Compound	Space group	Functional	Result
monoclinic RbNaPbSe$_2$	C2/m	r²SCAN+rVV10	d$_{NN}$(Na–Se) 2.75 Å; d$_{NN}$(Pb–Se) 2.84 Å; d$_{NN}$(Rb–Se) 3.34 Å
La4AgGeO	Cmcm	r2SCAN meta-GGA	Re ε$_r$ at 633 nm wavelength -2.6; imaginary part of the dielectric function at 633 nm 13
monoclinic Cs$_2$Pb$_2$Te$_2$Se	C2/m	HSE06 hybrid DFT	calculated energy gap 1.01 eV
NaPu₂F₇	R3̄m	r²SCAN shifted to the HSE06 gap	photon energy at which the direct absorption coefficient reaches 1 μm⁻¹ 3.89 eV; calculated absorption threshold measured from the band-gap energy 0.05 eV; photon energy at which the direct absorption coefficient reaches 10 μm⁻¹ 6.31 eV; optical absorption coefficient for vertical transitions at a wavelength of 589 nm 0.00 per μm; ideal solar cell efficiency for a 0.5 μm thick absorber with direct absorption only 0.1 %